With rVV10, we obtain for bromine on the selenium site (BrSe) (site 2 of 2) in 4Hb-TaSe₂ [P6₃/mmc] (1 in 32) (remark: doubtful: the cell isn't fully relaxed) a mean density of states in a window of roughly ±0.4 eV centred on E_F of 0.531 states/eV per atom.
With v2-sregTM, we obtain for Ga7 Pd1 Y2 [P4mm] a mean density of states in a window of roughly ±0.4 eV centred on E_F of 0.292 states/eV per atom.
Calculations on TaNb3Mo [P-1] with DFT-PBEsol yield a mean density of states in a window of roughly ±0.4 eV centred on E_F of 1.095 states/eV per atom.
With r2SCAN+SOC, we obtain for sulfur on the nitrogen site (SN) in Ba6 N1 Pd1 [R3̄] (1 in 4) a mean density of states in a window of roughly ±0.4 eV centred on E_F of 0.959 states/eV per atom.